DFT results

When an In atom (with a share of the trapped electrons; neighbours O at 2.12, 2.27 and 2.35 Å; nearest metal Zn at 3.06 Å; 4.08 Å from the defect) at interstitial H (charge -1; as a hydroxyl; nearest metals Ga at 2.4 Å, Zn at 2.8 Å, In at 2.9 Å, Ga at 3.0 Å and Ga at 3.2 Å) in a-InGaZnO₄ at a low density of 5.24 g/cm³ is calculated with r2SCAN (remark: a learned potential made the glass; it may ionize in a larger cell; metals trap two of the electrons, and in HSE06 such forms are almost never as stable as charge +1; includes a lasting rearrangement of the glass), the Δn_s in the atomic sphere relative to the same atom without the defect is 0.28.